DFT results

crystal  space group  case  functional  result
Be2SSe  P-4m2  -0.8% uniaxial strain along [110]  TASK  calculated Eg^dir 3.988 eV
Nb3ZrN4  Pm-3m  -  PET-MAD-S 1.6 (machine-learned potential)  frequency of the highest optical mode at Γ in the computed cell 489.6 cm^-1
B5P2AsSb2  R3m  -  r2SCAN meta-GGA  enthalpy of formation 0.05 eV atom⁻¹
Al3Ga4PAs6  R3m  -1.5% uniaxial strain along [0001]  DD-r²SCANH  calculated Eg 1.84 eV